orthorhombic Y2ScInN4 in Pmm2, neutral Sc on the Y site (site 1 of 2), 32-atom supercell, referenced to the pure elements; LDA (remark: doubtful: it includes the strain energy of another functional's geometry); defect formation energy 0.02 eV
triclinic GeCr2VSe2S4 in P1; PBEsol; energy of formation -0.57 eV/atom
(11-20)-oriented hexagonal MgV4AlC2 surface in P-6m2, 7.3-Å-thick slab; HSE06; density of states within about 0.2 eV of the Fermi level 0.451 states/eV per atom
orthorhombic Pd6Pt2In in Immm; r2SCAN; density of states within about 0.4 eV of the Fermi level 0.999 states/eV per atom; shear modulus (Hill average) 53.13 GPa; Young's modulus (Hill average) 146.0 GPa; energy of mixing from Pt8In and Pd8In in the I4/mmm structure -17.78 meV/atom; Poisson's ratio (Hill average) 0.374; longitudinal speed of sound in a polycrystal 4.387 km/s
Au4Zn3In in Pmma, Pb substituting for In, 1 in 4; OFR2 (remark: doubtful: it includes the strain energy of another functional's geometry); substitution energy 0.77 eV
monoclinic W6Si3C2N in P2; HSE06; calculated band gap 0.00 eV
trigonal HfZr4TiN6 in P3m1, O dopant on a N site (site 1 of 6), site fraction 1/18; MACE-MPA-0 (machine-learned potential); substitution energy -1.66 eV
monoclinic Nb2V2C3 in C2/m; r2SCAN; density of states within about 0.4 eV of the Fermi level 0.483 states/eV per atom
tetragonal Ta4Mo5 in I4/mmm; EAM (force field) (remark: without LO-TO splitting); top optical phonon 226 cm-1
tetragonal CaFe2SiP in I4mm, neutral Si on the Fe site, periodic cell with 25 atoms; HSE06; density of states within about 0.4 eV of the Fermi level 0.437 states/eV per atom
BaScAsO5 in C2/c, neutral Sc vacancy, 32-atom cell; HSE06; mean outward shift of the defect site's first shell of neighbours 0.208 Å; largest shift of a host atom 1.126 Å
rhombohedral In3Bi3Se7S in R3m; r2SCAN; density 6.129 g/cm³; mean distance to the nearest neighbour 2.729 Å; lattice constant a 8.455 Å; lattice constant c 20.43 Å; mean distance from Se to its 4 nearest neighbours 2.867 Å; mean distance from S to its 4 nearest neighbours 2.796 Å
cubic MgPtAs in F-43m; PET-OMat-S (machine-learned potential); lowest optical phonon at the zone centre (negative if imaginary) 96.59 cm⁻¹
enargite Cu3AsS4, W dopant on an As site, site fraction 1/4; PET-OMat-S (machine-learned potential); substitution energy -0.89 eV
rhombohedral SrAgIn2 in R-3m; HSE06 (remark: doubtful: it includes the strain energy of another functional's geometry); energy of formation -0.32 eV/atom
HfZrS2Te2 in P2/m, sheet, 2 layers; r²SCAN+D3(BJ)-ATM; work function 5.11 eV
(11-20)-oriented hexagonal KBaSb surface in P6_3/mmc, 8.9-Å-thick slab; PBEsol; surface energy 0.46 J/m2
LiTl2TiCl6 in P-3m1, (10-10) surface, 17.8 Å film; MS-PBEl; largest spin moment on one atom 0.892 μB
cherepanovite (rhodium monoarsenide), (100) face, 8.4-Å-thick slab; TM (remark: doubtful: it includes the strain energy of another functional's geometry); surface energy 1.95 J/m2
HgZn7S8 in P3m1, neutral Zn vacancy (site 2 of 7), 48-atom cell, from the pure elements; PET-OMAD-S+D3(BJ) (machine-learned potential); defect formation energy 3.61 eV
(11-20)-oriented rhombohedral Ba2Rh2Zn surface in R-3m, 4.4-Å-thick slab; r2SCAN (remark: doubtful); work function 2.54 eV
TaNb3S10 in P1; PBEsol; energy of mixing from Ta2S5 and Nb2S5 in the C2/c structure -0.293 meV/atom
(10-10)-oriented hexagonal Ta2Co3Si surface in P6_3/mmc, 4.2-Å-thick slab; r²SCAN+rVV10; density of states within about 0.2 eV of the Fermi level 1.181 states/eV per atom
(100)-oriented tetragonal LaYSbO2 surface in I4mm, 3.9-Å-thick slab; PBEsol; surface energy 0.85 J/m2
(101)-oriented tetragonal Ta2VMo3 surface in P4/mmm, 9.0-Å-thick slab; PBEsol; density of states within about 0.2 eV of the Fermi level 0.854 states/eV per atom
Mn3Fe3PtNi in P4mm, Cr substituting for Mn (next to 4 Fe, 4 Mn and 4 Ni), 1 in 12; r2SCAN (remark: doubtful: the cells may be in different spin or electronic states, so their differences needn't come from the stated change); substitution energy -1.84 eV
rhombohedral Pb7S6Se in R-3, neutral Pb-site vacancy (next to 6 S), 28-atom supercell, referenced to the pure elements; MS1 (remark: doubtful: it includes the strain energy of another functional's geometry); defect formation energy 1.76 eV
(11-20)-oriented trigonal Sr6Pt2Au surface in P-31m, 11.1-Å-thick slab; r²SCAN+SOC (remark: doubtful); density of states within about 0.2 eV of the Fermi level 0.517 states/eV per atom
tetragonal YHf4Co5 in P4/mmm; r2SCAN; energy of formation -0.37 eV/atom
(100)-oriented monoclinic Ta5Ru surface in C2/m, 9.7-Å-thick slab; PBEsol; density of states within about 0.2 eV of the Fermi level 1.053 states/eV per atom
monoclinic SrZn2F6 in C2/m; PBEsol (remark: without LO-TO splitting); top optical phonon 457 cm-1
HfNb4C3 in P63/mmc; r²SCAN+SOC; density of states within about 0.4 eV of the Fermi level 0.535 states/eV per atom